Calculated properties

When intermetallic In2Sn17 (P1, #1) is calculated with DFT-r2SCAN, the calculated density is 5.35 g/cc, the E_compound − E_competing phases is 66 meV atom⁻¹ and the cohesive energy (E_coh) is 3.10 eV/atom.
We ran DFT-r2SCAN on Pb3GeO5 (P21, #4) and found that its calculated density is 8.29 g/cc, its E_compound − E_competing phases is -3 meV atom⁻¹ and its cohesive energy (E_coh) is 4.42 eV/atom.
We ran DFT-r2SCAN on Na2Ca2NF3 (R-3m, #166) and found that its calculated density is 2.94 g/cc and its cohesive energy (E_coh) is 4.31 eV/atom.
When lithium copper silicide (Li3CuSi) (P-6m2, #187) is calculated with r²SCAN+rVV10, the calculated density is 2.33 g/cc, the E_compound − E_competing phases is 114 meV atom⁻¹, the cohesive energy (E_coh) is 2.89 eV/atom and the N(EF) is 0.32 per eV per atom.
When yttrium thorium carbide (YThC4) (P4/mmm, #123) is calculated with DFT-r2SCAN, the calculated density is 6.91 g/cc, the E_compound − E_competing phases is 71 meV atom⁻¹, the cohesive energy (E_coh) is 7.09 eV/atom and the N(EF) is 0.35 per eV per atom.
When TlGeBr3 (R-3, #148) is calculated with DFT-PBE, the calculated density is 4.21 g/cc, the E_compound − E_competing phases is -7 meV atom⁻¹ and the cohesive energy (E_coh) is 2.69 eV/atom.
When NbO2(ClO2) (P21, #4) is calculated with r²SCAN+rVV10, the calculated density is 3.72 g/cc, the E_compound − E_competing phases is 223 meV atom⁻¹ and the cohesive energy (E_coh) is 4.79 eV/atom.
When bismuth niobium sulfide (Bi2Nb3S6) (P-62m, #189) is calculated with DFT-PBEsol, the calculated density is 6.07 g/cc and the N(EF) is 0.38 per eV per atom.
When zirconium niobium telluride (ZrNbTe2) (P-6m2, #187) is calculated with r²SCAN+rVV10, the calculated density is 8.04 g/cc, the E_compound − E_competing phases is 191 meV atom⁻¹, the cohesive energy (E_coh) is 5.06 eV/atom and the N(EF) is 0.71 per eV per atom.
When intermetallic BaMg2Ir2 (P4/mmm, #123) is calculated with DFT-PBEsol, the calculated density is 8.72 g/cc and the N(EF) is 0.77 per eV per atom.
We ran r²SCAN+rVV10 on NaSc(SO4)2 (R3, #146) and found that its calculated density is 2.36 g/cc and its cohesive energy (E_coh) is 5.03 eV/atom.
We ran DFT-r2SCAN on CoRh(BO3)2 (R-3, #148) and found that its calculated density is 5.53 g/cc, its E_compound − E_competing phases is 20 meV atom⁻¹ and its cohesive energy (E_coh) is 5.79 eV/atom.
When 2H-SrNiO3 is calculated with DFT-r2SCAN, the calculated density is 5.44 g/cc and the cohesive energy (E_coh) is 4.93 eV/atom.
We ran r²SCAN+rVV10 on In2TeSe2 (R-3m, #166) and found that its calculated density is 6.31 g/cc, its E_compound − E_competing phases is 46 meV atom⁻¹, its cohesive energy (E_coh) is 3.18 eV/atom and its N(EF) is 0.17 per eV per atom.
When Li2PtGa (P42/mmc) (no spin) is calculated with DFT-r2SCAN, the calculated density is 8.45 g/cc, the cohesive energy (E_coh) is 3.60 eV/atom and the N(EF) is 0.274 per eV per atom.
When Pb6Sn(CO3)7 (R3) is calculated with DFT-r2SCAN, the calculated density is 6.42 g/cc, the E_compound − E_competing phases is 42 meV atom⁻¹ and the cohesive energy (E_coh) is 5.26 eV/atom.
When UNpCo2 (P213) is calculated with DFT-r2SCAN, the calculated density is 16.06 g/cc, the E_compound − E_competing phases is 38 meV atom⁻¹, the cohesive energy (E_coh) is 4.87 eV/atom and the N(EF) is 1.09 per eV per atom.
When SiAs (P63/mmc, #194) is calculated with r²SCAN+rVV10, the calculated density is 3.76 g/cc, the E_compound − E_competing phases is 15 meV atom⁻¹ and the cohesive energy (E_coh) is 4.04 eV/atom. Measurements on SiAs (C2/m) find a density of 3.76 g/cm³.
We ran DFT-PBEsol on intermetallic SrCa2Hg2 (I4/mmm, #139) and found that its calculated density is 6.24 g/cc and its N(EF) is 0.75 per eV per atom.
When ZrIrSn (P-62m) is calculated with DFT-r2SCAN, the calculated density is 11.55 g/cc, the E_compound − E_competing phases is 18 meV atom⁻¹, the cohesive energy (E_coh) is 6.17 eV/atom and the N(EF) is 0.15 per eV per atom.
We ran DFT-r2SCAN on thallium copper sulfide (TlCu2S2) (I4/mmm, #139) and found that its calculated density is 6.80 g/cc, its E_compound − E_competing phases is -10 meV atom⁻¹ and its N(EF) is 0.51 per eV per atom.
We ran DFT-r2SCAN on barium zirconium oxide (Ba3ZrO5) (Amm2, #38) and found that its calculated density is 5.92 g/cc, its E_compound − E_competing phases is 15 meV atom⁻¹ and its cohesive energy (E_coh) is 6.12 eV/atom.
We ran r²SCAN+rVV10 on thorium antimonide (Th5Sb4) (P63/mcm, #193) and found that its calculated density is 10.46 g/cc, its E_compound − E_competing phases is -11 meV atom⁻¹, its cohesive energy (E_coh) is 5.75 eV/atom and its N(EF) is 0.77 per eV per atom.
When samarium gallium tin oxide (Sm3Ga5SnO14) (P3, #143) is calculated with DFT-r2SCAN, the calculated density is 6.51 g/cc and the E_compound − E_competing phases is 41 meV atom⁻¹.
When NbSe2Br2 (C2/m) is calculated with r²SCAN+D4, the calculated density is 5.20 g/cc and the E_compound − E_competing phases is -15 meV atom⁻¹.
We ran DFT-r2SCAN on Ba3AcGaSi7 (P-6m2) and found that its calculated density is 5.02 g/cc, its E_compound − E_competing phases is 55 meV atom⁻¹, its cohesive energy (E_coh) is 4.23 eV/atom and its N(EF) is 0.52 per eV per atom.
We ran DFT-r2SCAN on platinum zinc germanide (PtZnGe) (F-43m, #216) and found that its calculated density is 10.67 g/cc, its E_compound − E_competing phases is 29 meV atom⁻¹, its cohesive energy (E_coh) is 4.06 eV/atom and its N(EF) is 0.40 per eV per atom.
When zirconium telluride (Zr5Te4) (I4/m, #87) is calculated with DFT-r2SCAN, the calculated density is 7.01 g/cc, the E_compound − E_competing phases is -21 meV atom⁻¹, the cohesive energy (E_coh) is 5.13 eV/atom and the N(EF) is 0.62 per eV per atom.
We ran r²SCAN+U on lithium cobalt oxide (Li2CoO3) (Cmc21, #36) and found that its calculated density is 3.14 g/cc and its E_compound − E_competing phases is 131 meV atom⁻¹.
When Cu3FeS8 (R-3) is calculated with DFT-r2SCAN, the calculated density is 4.55 g/cc, the E_compound − E_competing phases is 21 meV atom⁻¹, the cohesive energy (E_coh) is 3.59 eV/atom and the N(EF) is 0.36 per eV per atom. Measurements on Cu3FeS8 (fukuchilite, Pa-3) find a density of 4.86 g/cm³ (natural mineral, intergrown with pyrite and covellite).
When thorium mercury carbide (Th3HgC) (Pm-3m, #221) is calculated with DFT-PBEsol, the calculated density is 12.04 g/cc and the N(EF) is 0.76 per eV per atom.
When strontium rhodium copper germanide (SrRhCuGe2) (I-4m2, #119) is calculated with DFT-PBEsol, the calculated density is 7.19 g/cc and the N(EF) is 0.61 per eV per atom.